## FeSi-type RuSi (space group P2₁3)
r2SCAN results
ΔE_f: -0.66 eV per atom
observed: RuSi (phase not stated): formation enthalpy = -67 kJ/mol (298 K)